Computed values

formula  system  functional  local moment on the solute [μB]  change in the total moment from the defect [μB]
hcp Co  Ti_{Co}-V_{Co} pair, in the energetically most favorable arrangement on its migration route  GGA-PBEsol  -0.6  -5.8
fcc Ni  point defect Hf_{Ni}  GGA-PBEsol  -0.1  -4.3